gaseous MoCp(NH2), name: amido(cyclopentadienyl)molybdenum / binary-encounter-Bethe (BEB) theory on G0W0 levels//ωB97X-D3(BJ) (remark: not checked against measurements) / total electron-impact ionization cross section at 8 eV 0.827 Å² / total electron-impact ionization cross section at 10 eV 2.18 Å² / total electron-impact ionization cross section at 12 eV 3.95 Å² / total electron-impact ionization cross section at 15 eV 6.81 Å² / total electron-impact ionization cross section at 20 eV 11.5 Å² / total electron-impact ionization cross section at 30 eV 17.7 Å²
monoclinic HfO2 in P2_1/c, pair made of N replacing O and Sr replacing Hf (N_O–Sr_Hf), charge +2, spin 1/2, on the O site with 3 Hf at a mean 2.08 Å, about C1 symmetry, nucleus: O with 1 N at 1.34 Å, 2 Hf at 2.14 to 2.36 Å and 1 Sr at 2.37 Å, 1.34 Å from the atom with the most spin / HSE06 hybrid DFT / net p spin on the atom (in its PAW sphere) 0.099 electrons
single copper adatom at the B-type step edge, with its triangular microfacet, on titanium (0001) / r2SCAN+rVV10 (remark: this method missed its lab check on barriers) / hopping barrier on the upper terrace 0.098 eV / hopping barrier along the step's foot 0.318 eV / barrier for descending the step by a hop, from its upper edge 0.782 eV / Ehrlich-Schwoebel barrier by a hop (descent saddle less terrace saddle) 0.627 eV / barrier for descending the step by exchange, from its upper edge 0.267 eV / Ehrlich-Schwoebel barrier by exchange (descent saddle less terrace saddle) 0.112 eV
cubic MgO in Fm-3m, pair made of B replacing Mg and F replacing O (B_Mg–F_O), charge -1, spin 1/2, about Cs symmetry, nucleus: O with 5 Mg at 1.95 to 2.06 Å, 2.56 Å from the atom with the most spin, mean of 2 alike / HSE06 hybrid DFT / net p spin on the atom (in its PAW sphere) 0.013 electrons